First-principles data

Within HSE06, Sn3Ge5S8 [Cm] (Cm order with 12% unlike pairs) (remark: doubtful: it includes the strain energy of another functional's geometry) is found to have an energy relative to the Cm ordering with 25% unlike pairs of -2.671 meV atom⁻¹.